DFT results

orthorhombic SnTiS₃Se (#44), tellurium replacing selenium, 1 out of 6 by r2SCAN -> ΔE_sub 0.60 eV
copper (Cu), substitutional germanium impurity, 1 out of 27 by OFR2 (remark: doubtful: it includes the strain energy of another functional's geometry) -> ΔE_sub 0.09 eV
tetragonal Sc-Pd-Cu compound ScPd₂Cu (#123), zinc replacing copper, 1 out of 8 by r2SCAN -> ΔE_sub 0.14 eV
Sc5Te3 (P-31m), Lu substituting for Sc (5-fold site), 1 in 30 by PBEsol -> ΔE_sub 0.13 eV
Ag2Ga2SSe3 (C2), Al substituting for Ga, 1 in 8 by HSE06 (remark: doubtful: it includes the strain energy of another functional's geometry) -> ΔE_sub -0.81 eV
rhombohedral ScInN₂ (scandium indium nitride) (#160), oxygen replacing nitrogen (site 2 of 8), 1 out of 24 by HSE06 (remark: doubtful: it includes the strain energy of another functional's geometry) -> ΔE_sub -2.36 eV
orthorhombic SZO (#62), tantalum replacing zirconium, 1 out of 8 by optB88-vdW (remark: doubtful: it includes the strain energy of another functional's geometry) -> ΔE_sub 2.37 eV
GeSi3C (R3m), Co substituting for Si (site 3 of 6), 1 in 18 by r2SCAN -> ΔE_sub 0.47 eV